Simulation summary

Within r2SCAN+rVV10, S4Sr2V (Pnn2, no. 34) is found to have a mean Bader basin volume (Sr) of 19.4 Å³, a mean Bader basin volume (V) of 10.1 Å³ and a mean Bader basin volume (S) of 32.2 Å³.
Mg2Pd5Te (Pbam) was studied in r²SCAN, where its mean Bader basin volume (Mg) equals 5.6 Å³, its mean Bader basin volume (Pd) equals 19.5 Å³ and its mean Bader basin volume (Te) equals 21.0 Å³.